First-principles data

* OH-terminated amorphous HfO<sub>2</sub> (6.7 OH nm⁻²), (cyclopentadienyl)tris(dimethylamido)hafnium adsorbed, supercell area of 1.19 nm²: ωB97M-V//r2SCAN+rVV10 (remark: not checked against measurements; includes a rearrangement of the surface; one patch of a glass that a learned potential made) molecular adsorption energy (negative if bound) -1.88 eV
* methyl-functionalized amorphous SiO<sub>2</sub> (model of SiOCH) with 2.8 Si-CH<sub>3</sub>/nm² and 1.4 OH/nm², reaction C-H* + RuO4 → C-(RuO4·H)* at a full inhibitor layer of 1,3-dimethylimidazol-2-ylidene (bound by IMe + H* → C5H9N2*; 0.7 per nm²), lateral cell area 1.45 nm², under 10 Pa of gas: transition-state theory on optB88-vdW//r2SCAN+rVV10 (remark: not checked against measurements; an unconfirmed saddle; one patch of a glass that a learned potential made; the product can fall back, so it assumes a further step that takes 1 s; the slab may have a lower form; with estimated vibrations) log10 of the net rate per site in s⁻¹, ignoring competing reactions (150 °C) -7.6, log10 of the net rate per site in s⁻¹, ignoring competing reactions (250 °C) -6.5, log10 of the net rate per site in s⁻¹, ignoring competing reactions (350 °C) -7.3
* Si3N4 on the polar faces of Al0.25Ga0.75N, N atom (bonded to 1 N at 1.61 Å and 3 Si at 1.74 to 1.99 Å; 1.6 Å from the defect's centre; 4.7 Å into the amorphous Si3N4 from the interface at the metal face (0001) of Al0.25Ga0.75N) at an N dangling bond (backed by two Si) (charge +1; 3.5 Å into the amorphous Si3N4 from the interface at the metal face (0001) of Al0.25Ga0.75N) in a stack: HSE06 ΔSCF (remark: atoms' shifts narrowly missed their lab check; one small model of the interface; includes this model's interface dipole) core-level N 1s binding-energy shift (relative to the mean line inside the Al0.25Ga0.75N without the defect) 3.02 eV
* amorphous phase of Hf<sub>2</sub>Si<sub>2</sub>O<sub>5</sub>N<sub>2</sub>, reaction Hf-O + H2O → Hf-OH + H-O of one molecule with one Hf-O bond, at one 2.02 Å bond picked for a low transition state, with the attacked Hf bonded to 3 O and 2 N, and the leaving O to 3 Hf at angles of 122° and 133° to the bond, at the transition state: r2SCAN+rVV10 (remark: a learned potential made the glass; other bonds change too; the attacked bond doesn't fully break) imaginary wavenumber with the rest of the glass held still 750 cm-1, distance from the attacked Hf to the leaving O 2.06 Å, distance from the attacked Hf to the molecule's O 2.46 Å, distance from the molecule's O to the transferred H 1.21 Å, distance from the leaving O to the transferred H 1.22 Å
* amorphous In-Ga-Zn-O (In:Ga:Zn = 1:2:1), Zn atom (bonded to 3 O; to 4 O without the defect; 2.32 Å from the defect) at an O vacancy holding one H (charge -1; as H on metal; the missing O was bonded to 1 Ga and 3 Zn; nearest metals Zn at 1.7 Å, Zn at 1.8 Å, Zn at 2.3 Å, Ga at 2.8 Å and In at 3.5 Å): LAK on r2SCAN geometries (remark: such values missed their lab check; a learned potential made the glass; metals trap two of the electrons, and in HSE06 such forms are almost never as stable as charge +1) quadrupole coupling C_Q of ⁶⁷Zn -50.8 MHz
* gaseous Cu(C5Me5): ωB97M-V//PBE0-D3(BJ) ground-state spin multiplicity 1
* amorphous In-Ga-Zn-O (In:Ga:Zn = 3:2:1), O atom (neighbours In at 2.05 Å (which has 5 O), In at 2.15 Å (5 O), In at 2.16 Å (6 O); 3.01 Å from the defect) at an O vacancy (charge +1; the missing O was bonded to 2 In and 1 Ga; nearest metals In at 1.8 Å, In at 2.1 Å, Ga at 2.3 Å, In at 3.0 Å and Ga at 3.4 Å): HSE06 on r2SCAN geometries (remark: not checked against measurements; a learned potential made the glass; it may ionize in a larger cell; this form is never the stable one in HSE06) isotropic ¹⁷O hyperfine coupling -51.3 MHz, principal ¹⁷O hyperfine value (smallest in size) -45.6 MHz, principal ¹⁷O hyperfine value (middle in size) -45.7 MHz, principal ¹⁷O hyperfine value (largest in size) -62.5 MHz
* hydroxylated monoclinic ZrO2(-111), with 4.5 bridging OH per nm², H2 adsorbed on a full inhibitor layer of bis(dimethylamino)dimethylsilane (bound by SiMe2(NMe2)2 + H* → SiC4H12N* + C2H7N; 2.3 per nm²), 1.33 nm² cell: optB88-vdW//r2SCAN+rVV10 (remark: r2SCAN+rVV10 missed its lab check on layers' densities and losses) molecular adsorption energy (negative if bound) -0.12 eV
* surface reaction Ti(NH<sub>3</sub>)I<sub>2</sub>_ads → Ti(NH<sub>3</sub>)I_ads + I_ads on TiN(100), N/Ti termination: RPBE//rev-vdW-DF2 (remark: the top lies below the separated reactants or products) activation barrier from the adsorbed reactant 0.50 eV
* Ag in Fm-3m, Se on Ag's site at the intrinsic stacking fault on (111), referenced to the corresponding site in the bulk crystal: RPBE on rescaled r2SCAN geometries (VASP) (remark: not checked against measurements) site energy (1.2 Å from the fault's middle, in hexagonal stacking) -0.035 eV, site energy (3.6 Å from the fault's middle, in cubic stacking) -0.017 eV
* WSi<sub>2</sub> in I4/mmm, randomly placed Si vacancies, 18% of Si sites, equivalent to 12.2 per 100 total lattice sites, no thermal vibrations, isotropic average: PBEsol + Kubo-Greenwood (remark: not checked against measurements; the host has few or slow carriers, so it may be off severalfold; a cell changed shape, which a film might not allow) residual resistivity 185 μΩ cm, residual resistivity per defect concentration 15 μΩ cm per % of sites
* zinc blende GaN with B on 16.7% of the cation sites, stress-free, one quasi-random Ga40B8N48 cell: r2SCAN meta-GGA (remark: not checked against measurements) lattice constant a 4.353 Å